Simulation summary

Calculations on an isolated Be⁰–Mn⁰ atom pair (lowest-lying state found, unrestricted orbitals) with scalar-relativistic Hartree-Fock (remark: unlike r2SCAN's) yield a number of spin-up minus spin-down electrons with the atoms 0.5 Å apart of 3, a number of spin-up minus spin-down electrons with the atoms 0.6 Å apart of 3, a number of spin-up minus spin-down electrons with the atoms 0.7 Å apart of 3, a number of spin-up minus spin-down electrons with the atoms 0.8 Å apart of 3, a number of spin-up minus spin-down electrons with the atoms 2 Å apart of 7 and a number of spin-up minus spin-down electrons with the atoms 2.2 Å apart of 7.
Calculations on the gas-phase reaction Sc(Me-amd)3 → Sc(CH3NC(CH3)NCH2)(Me-amd)2 + H (Me-amd: N,N'-dimethylacetamidinate) with PBE0-D3(BJ) (remark: not checked against measurements) yield a 298 K enthalpy of reaction of 340.3 kJ mol⁻¹ and an entropy change on reaction at a temperature of 298 K and a pressure of 1 bar of 102 J/(mol K).
Calculations on interstitial Rh in β-Si3N4 (P63/m) (net spin 0 μB at charge -1 and 1 μB at charge -2) with DD-r2SCAN (remark: one charge is never the lowest (negative U); such values missed their lab check) yield a spectral width of the emission at T = 0 K (h⁺ capture, initial q = -2) of 0.53 eV.
With LC-ωPBE-D3(BJ)/SMD//B3LYP-D4 with no outer waters, we obtain for the aqueous conversion of [In(C2H6O7P2)(OH)(H2O)3] (octahedral, singlet, ligand bound by 2 phosphoryl O, protonated at alcohol O and phosphoryl O ×2) to [In(C2H6O7P2)(OH)(H2O)4] (octahedral, singlet, ligand bound by 1 phosphoryl O, protonated at alcohol O and phosphoryl O ×2) (balanced by liquid water; ligand, in any protonation state: 1-hydroxyethane-1,1-diphosphonate) (remark: not checked against measurements) a standard Gibbs energy change (ΔG°, 25 °C) of 23.7 kJ mol⁻¹.
With r2SCAN+rVV10, we obtain for a free-standing (001) film of 6 cation layers cut from polar orthorhombic (Pca21) HfO2 (polar axis c, with 3 H2O taken up on each face and 1 × (H⁺ taken off on the positive face and H⁺ added on the negative face) per 26 Å² cell) (remark: not checked against measurements) a bulk-normalized polar displacement at the slab center (component along the bulk polarization) of 108 %, an absolute in-plane polar displacement of the cations with respect to the anions at mid-film of 0.004 Å and a cation off-centring towards the positive face, measured relative to the anions at the film centre of 0.312 Å.
Calculations on a short-circuited MoN(0001)/ZrO2(001)/MoN(0001) capacitor with a polar Pca2_1 film and Mo-terminated electrodes (8 cation monolayers, NiAs-structured MoN epitaxially strained to the film, atomically sharp interfaces, single domain, P measured from cubic fluorite, layers counted from the interface P points away from) with r2SCAN+rVV10 (remark: not checked against measurements; the electrode is strained by up to 7.6%) yield a N(E_F) in cation plane 7 of 0.0047 per eV per cation and a N(E_F) in cation plane 8 of 0.11 per eV per cation.
Calculations on gaseous Zn(OH)(hfac) (name: (hexafluoroacetylacetonato)(hydroxo)zinc) with ωB97M-V//ωB97X-D3(BJ) yield a C 2p contribution to the hole orbital after ionisation without geometry relaxation of 54 %, an O 2p contribution to the hole orbital after ionisation without geometry relaxation of 41 % and an rms radius of the hole orbital for vertical ionization of 1.8 Å.
With detailed balance with unit sticking on r2SCAN+rVV10//rev-vdW-DF2, we obtain for C2H6 on N-terminated ε-TaN(10-11) (remark: the same calculation in rev-vdW-DF2 missed its lab check on binding energies) a desorption rate constant at 200 °C, log10(k/s⁻¹) of 8.4, a desorption rate constant at 300 °C, log10(k/s⁻¹) of 9.6 and a desorption rate constant at 400 °C, log10(k/s⁻¹) of 10.3.